Simulation summary

α-AlF₃ (011̄2) surface with one additional AlF₃ unit on it, ligand transfer F* + Al(CH3)3 → CH3* + AlF(CH3)2, which hands CH3 to the added Al atom (originally bonded to 5 F; already with 1 CH3 in place of as many F), lateral cell area of 1.92 nm² by r²SCAN+rVV10 => length of the newly formed C-Al bond in the product 1.94 Å